thermal ALD of ScSi on Sc/Si-terminated ScSi(010) (axes c < a < b) from ScCp3, then SiCl4, then H2 (doses: 10 Pa for 2 s then 100 Pa for 10 s then 100 Pa for 10 s, with 5 s purges) was studied in a mean-field microkinetic model on RPBE//rev-vdW-DF2 (worse than guessing on published processes) (remark: this model missed its lab check; the model has no silicide that is richer in Si; the precursor already loosens a ligand as it lands; the model has no sink for the precursor's carbon, so any that stays limits growth; some by-products' volatility is assumed; saturation is unsure, as dense layers rebuild the surface; no growth of ScSi, with solid ScCl3 favoured; that may be false, as this functional puts deposition too far uphill), where its net Sc growth per cycle at 100 °C equals 0.00 atoms/nm².